Q: What does rev-vdW-DF2 give for SbTe (P-3m1, trigonal)?
A: The calculated E_gap is 0.0 eV.

Task: estimate the r2SCANh result for RbHf6(CN2)2F21 (C2/m, monoclinic).
Answer: calculated E_gap 4.8 eV

Q: What does HSE06 hybrid DFT give for LiSm3SiS7 (P63, hexagonal) (remark: 4f levels left out)?
A: The calculated E_gap is 2.8 eV.

Task: estimate the r2SCAN meta-GGA result for Ti4VSiB2 (I4/mcm, tetragonal).
Answer: calculated E_gap 0.0 eV

Q: What does HSE06 hybrid DFT give for AgCuO3 (Cc)?
A: The calculated E_gap is 1.8 eV.

Q: What does HSE06 hybrid DFT give for Al4GeAs2Se (I-4, tetragonal)?
A: The calculated E_gap is 1.6 eV.

Task: estimate the DD-r2SCANH with spin-orbit coupling result for GeSiO4 (Cmmm).
Answer: calculated E_gap 6.9 eV

Q: What does G0W0 with spin-orbit coupling give for ordered BeSiAs1.5P0.5 (C2, monoclinic)?
A: The calculated E_gap is 1.8 eV.

Task: estimate the DD-RSH-CAM with spin-orbit coupling result for ScRh3O6 (R3, rhombohedral).
Answer: calculated E_gap 2.9 eV

Task: estimate the HSE06 hybrid DFT result for GaGe2Si4As (I-42m).
Answer: calculated E_gap 1.0 eV

Task: estimate the HSE06 hybrid DFT result for Sm2Hg2W3O12(SO4) (P1, triclinic) (remark: 4f levels left out).
Answer: calculated E_gap 4.1 eV

Task: estimate the HSE06 hybrid DFT result for BiCdO3 (R3, rhombohedral).
Answer: calculated E_gap 1.8 eV

Q: What does r2SCAN meta-GGA give for Fe2Ga (I4/mmm)?
A: The calculated E_gap is 0.0 eV.

Task: estimate the HSE06 hybrid DFT result for ThTiO4 (I41/a, tetragonal).
Answer: calculated E_gap 5.5 eV

Task: estimate the r2SCAN meta-GGA result for MgHfH4 (R-3m).
Answer: calculated E_gap 0.0 eV

Task: estimate the r2SCAN+rVV10 result for Ba2Sr2Bi3SnO12 (R3, rhombohedral).
Answer: calculated E_gap 0.0 eV